1. β-Si<sub>3</sub>N<sub>4</sub> (0001) surface with NH<sub>2</sub> and NH densities of 6.0 and 6.0 nm⁻², respectively, reaction N-SiH(NMe2)2* + H → N-SiH(NMe2)* + HNMe2 (ligand's removal by a hydrogen atom; following N-H* + SiH(NMe2)3 → N-SiH(NMe2)2* + HNMe2; the grafted Si is bonded to one NH of the surface), surface cell area 1.50 nm²: HSE06-D3(BJ)//r2SCAN+rVV10 (remark: not checked against measurements) adsorption energy prior to reaction, negative for binding -0.07 eV, energy of the separated products relative to the separated reactants 0.07 eV